First-principles data

At the mBEEF level, hexagonal ordered Ta0.6Nb0.4N (P-6m2, #187) shows a density of states within about 0.4 eV of the Fermi energy of 0.095 states/eV per atom.